{"compound": "Mg2Rh2Al", "space_group": "P4/mbm", "system": "(100) surface, 6.3 Å film", "method": "HSE06", "DOS within ~0.2 eV of EF [states/eV per atom]": 0.314}